Simulation summary

With r²SCAN, we obtain for rhombohedral LaAuCuGa (R3m) (with the lattice vectors of LaNiCuGa) a room-temperature resistivity of 48.9 μΩ cm.